DFT results

adsorbate-free Pt(111), one impact of a neutral 14.3 eV Xe atom, 45° off normal, 0 K slab, initial line of flight 1.37 and 0.74 Å from two Pt atoms of the top layer, depth z positive into the slab from the outermost host atom; r2SCAN molecular dynamics (remark: one trajectory, not a mean); depth coordinate of the projectile at time 1.3 fs: -4.37 angstrom; depth coordinate of the projectile at time 16.5 fs: -3.87 angstrom; depth coordinate of the projectile at time 30.6 fs: -3.41 angstrom; depth coordinate of the projectile at time 44.8 fs: -2.95 angstrom; depth coordinate of the projectile at time 59 fs: -2.49 angstrom; depth coordinate of the projectile at time 73.7 fs: -2.06 angstrom
adsorbate-free W(100), one impact of a neutral 25 eV He atom, target at 0 K, bombarded at normal incidence, line of incidence 1.87 Å from W in the surface plane and 0.60 Å from W 1.5 Å beneath it, depth zero at the highest host atom, negative on the vacuum side; r2SCAN molecular dynamics (remark: one trajectory, not a mean); depth coordinate of the projectile at time 12 fs: 0.71 angstrom; depth coordinate of the projectile at time 12.9 fs: 0.79 angstrom; depth coordinate of the projectile at time 17.5 fs: 0.76 angstrom; depth coordinate of the projectile at time 22.7 fs: -0.42 angstrom; depth coordinate of the projectile at time 26.8 fs: -1.68 angstrom; depth coordinate of the projectile at time 30.7 fs: -2.94 angstrom